formula & symmetry & functional & remark & result & experimental value \\
\hline
Sr3Al3TaSi2O14 & P321 & DFT-HSE06 & - & calculated minimum direct energy gap 6.50 eV & - \\
Ba2HoGaSe5 & Cmc21 & DFT-HSE06 & 4f levels left out & calculated minimum direct energy gap 1.98 eV; calculated SOC-corrected band gap 1.85 eV & - \\
BaPbAl4O2(BO3)4 & R-3 & DFT-HSE06 & - & calculated minimum direct energy gap 6.10 eV & - \\
TiTeO5 & P21/c & DFT-HSE06 & - & calculated minimum direct energy gap 3.79 eV; calculated SOC-corrected band gap 3.65 eV & - \\
Mg2In2SeS4 & P-3m1 & DFT-HSE06 & - & calculated minimum direct energy gap 1.34 eV; calculated SOC-corrected band gap 1.21 eV & - \\
yttrium pyrosilicate & C2/m & DFT-HSE06 & - & calculated minimum direct energy gap 5.64 eV & - \\
BiInO3 & R-3 & DFT-HSE06 & - & calculated minimum direct energy gap 2.64 eV & - \\
LiCu3AlSbO6 & C2 & DFT-HSE06 & - & calculated minimum direct energy gap 2.49 eV; calculated SOC-corrected band gap 2.49 eV & - \\
Cs2MgBeAs2 & Ibam & DFT-HSE06 & - & calculated minimum direct energy gap 1.52 eV; calculated SOC-corrected band gap 1.42 eV & - \\
Cd3Zn4Al4Se12 & P1 & DFT-HSE06 & - & calculated minimum direct energy gap 2.95 eV & - \\
KNbO3 & R3m & DFT-HSE06 & - & calculated minimum direct energy gap 4.12 eV; density 2.03 g/cm³; E_hull (compound itself excluded from the hull) 708 meV atom⁻¹ & KNbO3 (Amm2): density 4.64 g/cm³ (298 K) \\
C40 molybdenum disilicide & - & DFT-HSE06 & - & calculated minimum direct energy gap 1.12 eV & - \\